Calculated properties

Calculations on Ba2DyNbO6 in Fm-3m with r²SCAN yield a DOS near EF (about ±0.4 eV) of 0.422 states/eV per atom, a spin polarization P close to the Fermi level of -99.24 % and a maximum site-projected spin moment of 4.837 μB.
With r²SCAN+SOC, we obtain for Hf_Ta^{0} in HfZr2TaN4 in P-6m2 (32-atom cell) a DOS near EF (about ±0.4 eV) of 0.304 states/eV per atom.
With SG4, we obtain for Al substituting for Ga (5-fold site) in LaAu4Ga3 in P4/mmm (1 in 12) a DOS near EF (about ±0.4 eV) of 0.438 states/eV per atom.
Calculations on B_i^{0} in MgCu9In2 in C2/m (36-atom cell) with HSE yield a DOS near EF (about ±0.4 eV) of 0.271 states/eV per atom.